Calculated properties

Sc4O5 [I4/m] by phonons alone in r2SCAN, at 300 K => electron mean free path at 300 K 5.0 nm, ρph(300 K) 30.07 μΩ cm
Rb2Zn2O3 [C2/m] by DD-r2SCANH with spin-orbit coupling => minimum direct energy gap less the fundamental gap with the dielectric-dependent hybrid DD-r²SCANH 0.00 eV
Hg2CdZnS4 [I-42m] by HSE06 => theoretical energy band gap 1.40 eV
CuMgInTe3 [I-42d], temperature: 300 by Boltzmann equation in r2SCAN+rVV10 => direction-averaged lattice contribution to the thermal conductivity at 300 K from Boltzmann transport theory at the r2SCAN level 6.06 W m⁻¹ K⁻¹, minimum principal component of κph(300 K) from the BTE at the r²SCAN level 4.92 W m⁻¹ K⁻¹, ratio of maximum to minimum directional lattice thermal conductivity at 300 K from the Boltzmann transport equation with the r2SCAN functional 1.35, mean fractional phonon linewidth ⟨Γ/ω⟩ at T = 300 K from vdW-corrected r²SCAN 1.4 %, coherence fraction κC/(κP + κC) at 300 K from r2SCAN BTE calculations 4.04 %